DFT results

Formula & Space group & System & Theory & Remark & Formation enthalpy [eV] \\
\hline
NbBiBa2O6 & I4/m, No. 87 & neutral point defect V_Nb, 40-atom cell, from the pure elements & optB86b-vdW & doubtful: it includes the strain energy of another functional's geometry & 11.3 \\